Simulation summary

A 2D form of Hf1 S4 Zr1 (ε_biax = +1% in plane) was studied in GGA-PBEsol, where its E_vac − E_VBM equals 6.4 eV.
Within PBE+rVV10L, ZrZnP (space group P-62m) is found to have a volume per atom of 16 Å3/atom.
Y4CdAs4S (space group R3m) was studied in PET-OMat-S+D3(BJ) (machine-learned potential), where its ΔE_f equals -0.9 eV per atom.
Within PW91, a 2D form of copper aluminum ditelluride (CuAlTe₂) (uniaxial strain ε_yy = +1.5%, y in-plane and ⊥ shortest lattice vector) (remark: doubtful) is found to have a uniaxial stress (tension positive) of 0.818 N/m.